Simulation summary

When LaNiP in #194 is calculated with r²SCAN, the calculated density is 6.60 g/cm^3, the energy relative to the most stable decomposition products is 11 meV/atom, the cohesive energy (E_coh) is 5.26 eV per atom and the density of states at the Fermi level is 0.50 per eV per atom.
When Li3CuS2 in #160 is calculated with r²SCAN, the calculated density is 2.80 g/cm^3, the energy relative to the most stable decomposition products is 18 meV/atom and the cohesive energy (E_coh) is 3.59 eV per atom.